DFT results

* MgIn2N2 in No. 166: r2SCAN particle elongation (Gibbs–Wulff construction) 1.38, flatness of the Wulff construction 1, fraction of the Wulff shape covered by the predominant {hkl} family 97 %, Wulff-averaged surface energy 0.92 J m-2, formation energy of a 5 nm nanoparticle -0.224 eV per atom, sphericity of the equilibrium crystal shape 0.80
* Ni2B in I4/mcm: r2SCAN particle elongation (Gibbs–Wulff construction) 1, flatness of the Wulff construction 1.01, Wulff-averaged surface energy 2.47 J m-2, formation energy of a 5 nm nanoparticle -0.125 eV per atom, sphericity of the equilibrium crystal shape 0.97, A({001})/A_total from the Wulff construction 3 %
* BaPtGe in No. 198: r2SCAN particle elongation (Gibbs–Wulff construction) 1, flatness of the Wulff construction 1, Wulff-averaged surface energy 0.86 J m-2, formation energy of a 5 nm nanoparticle -0.845 eV per atom, sphericity of the equilibrium crystal shape 0.95
* MgB7 in No. 74: r²SCAN+rVV10 particle elongation (Gibbs–Wulff construction) 1.012, flatness of the Wulff construction 1.2, Wulff-averaged surface energy 2.75 J m-2, formation energy of a 5 nm nanoparticle 0.012 eV per atom
* CoRu7 in No. 187: r2SCAN particle elongation (Gibbs–Wulff construction) 1, flatness of the Wulff construction 1.07, Wulff-averaged surface energy 3.05 J m-2, formation energy of a 5 nm nanoparticle 0.389 eV per atom, sphericity of the equilibrium crystal shape 0.96, A({0001})/A_total from the Wulff construction 12.7 %
* stannite Cu2ZnSiTe4 in I-42m: r²SCAN+rVV10 particle elongation (Gibbs–Wulff construction) 1, flatness of the Wulff construction 1.07, fraction of the Wulff shape covered by the predominant {hkl} family 41 %, Wulff-averaged surface energy 0.551 J m-2, formation energy of a 5 nm nanoparticle -0.093 eV per atom, sphericity of the equilibrium crystal shape 0.95
* Zr3Fe4Si4 in No. 71: r2SCAN particle elongation (Gibbs–Wulff construction) 1.04, flatness of the Wulff construction 1.116, fraction of the Wulff shape covered by the predominant {hkl} family 41 %, Wulff-averaged surface energy 2.02 J m-2, formation energy of a 5 nm nanoparticle -0.386 eV per atom, sphericity of the equilibrium crystal shape 0.95
* Hf3Al3C5 in No. 194: r2SCAN particle elongation (Gibbs–Wulff construction) 1, flatness of the Wulff construction 1.214, fraction of the Wulff shape covered by the predominant {hkl} family 50 %, Wulff-averaged surface energy 2.21 J m-2, formation energy of a 5 nm nanoparticle -0.489 eV per atom